- Y$_{2}$RhAl$_{4}$Ge$_{2}$ in I4/mmm, no. 139, (100) face, 6.2 Å thick film: WC workfunction 3.8 eV
- Sr2Au3Ga in Pmm2, neutral Au-on-Ga antisite, 24-atom cell: HSE12 electronic density of states near the Fermi level (within about 0.4 eV) 0.410 states/eV per atom
- YPtZnAl$_{2}$ in I4mm, no. 107, (100) face, 12.2 Å thick film: HSE06 workfunction 4.2 eV
- MgCuAs in P6$_{3}$mc, no. 186, (10-10) face, 14.2 Å thick film: r²SCAN+rVV10 workfunction 4.6 eV
- SnGe$_{7}$ in C2/m, no. 12, neutral Ge interstitial, simulation box of 32 atoms: GFN1-xTB (tight binding) electronic density of states near the Fermi level (within about 0.4 eV) 0.192 states/eV per atom
- NbW$_{2}$ in P-3m1, no. 164, (10-10) face, 15.6 Å thick film: WC (remark: doubtful: it includes the strain energy of another functional's geometry) surface energy σ 3.6 J/m^2
- YScAgCu in P4mm, no. 99, Cd incorporated on the Cu sublattice, 1 in every 8 substituted: rVV10 electronic density of states near the Fermi level (within about 0.4 eV) 0.923 states/eV per atom
- Ti3Ru in P4/mmm: rVV10 electronic density of states near the Fermi level (within about 0.2 eV) 1.285 states/eV per atom, mean carrier speed at the Fermi energy 2.752 10⁵ m/s
- FeCo$_{5}$Pt$_{4}$ in Amm2, no. 38: PBEsol calculated bandgap energy 0.0 eV
- FeCo$_{2}$PtNi$_{4}$ in P4mm, no. 99, neutral Co-site vacancy, 32-atom simulation cell, with respect to the elemental phases: PET-OMat-S (machine-learned potential) formation energy 1.6 eV
- bcc V, (111) face, 16.2 Å thick film: PBEsol workfunction 3.9 eV [experiment: V (Im-3m): work function 4.1 eV (W0 in W = W0 + alpha T, extrapolated to 0 K, thermionic emission)]
- Rb$_{2}$MoOBr$_{5}$ in I4mm, no. 107, vanadium incorporated on the Mo sublattice, 1 in every 4 substituted: PBEsol total spin magnetic moment of the cell 3 Bohr magnetons, highest spin moment of any atom 0.408 Bohr magnetons
- Ta2W3Mo3 in Pmm2, neutral O interstitial, 32-atom cell: HSE06 electronic density of states near the Fermi level (within about 0.4 eV) 0.361 states/eV per atom
- MgSc$_{3}$Ru$_{2}$ in P4/mmm, no. 123, Ni incorporated on the Ru sublattice, 1 in every 8 substituted: r2SCAN unit-cell edge length a 3.230 Å, c-axis lattice parameter 10.82 Å, doped-site bond distance d$_{avg}$, averaged over the 8 nearest neighbours 2.765 Å, relative variation of the volume per atom -0.366 %
- ScPt$_{2}$Zn in P4/mmm, no. 123, (110) face, 4.7 Å thick film: r2SCAN surface energy σ 1.2 J/m^2
- Li$_{2}$Cd$_{2}$Ti in P4/m, no. 83: LDA (VWN) electronic density of states near the Fermi level (within about 0.4 eV) 0.781 states/eV per atom, electron spin polarization in an energy window around E$_{F}$ 24.85 %, highest spin moment of any atom 1.457 Bohr magnetons